With r²SCAN+rVV10 with HSE06 band edges, we obtain for the vacancy in tellurium (space group R-3, rhombohedral) a charge-state transition level (0/2-) referenced to the VBM of 0.33 eV and a charge-state transition level (0/2-) under the CBM of 0.56 eV.

Calculations on a native As interstitial in stibioclaudetite (SbAsO3) with DD-RSH-CAM (remark: further charges may be stable) yield a charge-state transition level (3+/0) referenced to the VBM of 2.29 eV, a charge-state transition level (3+/0) under the CBM of 3.09 eV, an acceptor ionization energy (0/-) of 3.94 eV and a charge-state transition level (0/-) under the CBM of 1.44 eV.

Calculations on a vacancy on the Te sublattice in BiGeTe3 (space group P-31m, trigonal) with r²SCAN+rVV10 with HSE06 band edges (remark: further charges may be stable) yield a charge-state transition level (0/2-) referenced to the VBM of 0.61 eV and a charge-state transition level (0/2-) under the CBM of 0.14 eV.

Calculations on the H interstitial in Cd4MgTe5 (space group I-4m2, tetragonal) with DD-RSH-CAM yield a charge-state transition level (+/-) referenced to the VBM of 1.62 eV and a charge-state transition level (+/-) under the CBM of 0.69 eV.

Calculations on Se vacancy in Be4Te3Se (space group P-4m2) with DD-RSH-CAM yield a charge-state transition level (2+/+) referenced to the VBM of 1.59 eV, a charge-state transition level (2+/+) under the CBM of 1.31 eV, a charge-state transition level (+/0) referenced to the VBM of 1.80 eV, a donor ionization energy (+/0) of 1.11 eV, a charge-state transition level (0/2-) referenced to the VBM of 2.30 eV and a charge-state transition level (0/2-) under the CBM of 0.60 eV.

Calculations on Al replacing Mg in Zn2MgTe3 (space group Cc, monoclinic) with HSE yield a charge-state transition level (+/-) referenced to the VBM of 2.38 eV and a charge-state transition level (+/-) under the CBM of 0.21 eV.

With HSE, we obtain for a B antisite on the N site in Ca3BN3 (space group P4/mmm, tetragonal) (on the 2g position, fractional coordinates 0, 0, 0.33) (remark: further charges may be stable) a charge-state transition level (-/2-) referenced to the VBM of 0.68 eV and a charge-state transition level (-/2-) under the CBM of 0.64 eV.

With HSE, we obtain for F replacing Se in SnCdCu2Se3S (space group Cm, monoclinic) (4b (0.14, 0.25, 0.77)) a charge-state transition level (+/0) referenced to the VBM of 0.74 eV and a donor ionization energy (+/0) of 0.00 eV.

Calculations on a Ga antisite on the Ge site in silver gallium germanium sulfide (space group I-4, tetragonal) with r²SCAN with HSE06 band edges (remark: further charges may be stable) yield an acceptor ionization energy (0/-) of 0.63 eV and a charge-state transition level (0/-) under the CBM of 2.44 eV.

With HSE, we obtain for interstitial Li in HfS2 (space group P63/mmc) a charge-state transition level (+/0) referenced to the VBM of 1.85 eV and a donor ionization energy (+/0) of 0.03 eV.

Calculations on a native Ge interstitial in chalcopyrite ZGP (space group I-42d, tetragonal) with r²SCAN with HSE06 band edges yield a charge-state transition level (2+/0) referenced to the VBM of 0.83 eV, a charge-state transition level (2+/0) under the CBM of 1.06 eV, an acceptor ionization energy (0/-) of 1.60 eV, a charge-state transition level (0/-) under the CBM of 0.29 eV, a charge-state transition level (-/2-) referenced to the VBM of 1.62 eV and a charge-state transition level (-/2-) under the CBM of 0.26 eV.

Calculations on Al replacing Si in Li3NaSiO4 (space group I41/a, tetragonal) with HSE (remark: further charges may be stable) yield an acceptor ionization energy (0/-) of 1.35 eV and a charge-state transition level (0/-) under the CBM of 5.12 eV.

Calculations on Mg replacing Cu in AlZn2CuTe4 (space group I-42m, tetragonal) with HSE yield a charge-state transition level (+/-) referenced to the VBM of 2.09 eV and a charge-state transition level (+/-) under the CBM of 0.17 eV.

With r²SCAN, we obtain for the Li interstitial adjacent to a Ga antisite on the As site in gallium(III) arsenide a charge-state transition level (+/0) referenced to the VBM of 0.00 eV and an acceptor ionization energy (0/-) of 0.23 eV.

With r²SCAN with HSE06 band edges, we obtain for a Cu antisite on the La site in CuLaTeS (space group P21/c, monoclinic) (remark: further charges may be stable) a charge-state transition level (-/2-) referenced to the VBM of 0.06 eV and a charge-state transition level (-/2-) under the CBM of 1.00 eV.

Calculations on a vacancy on the Mo sublattice in triclinic disilver dimolybdate (2i site at (0.33, 0.32, 0.75)) with HSE yield a charge-state transition level (5-/6-) referenced to the VBM of 2.78 eV and a charge-state transition level (5-/6-) under the CBM of 0.30 eV.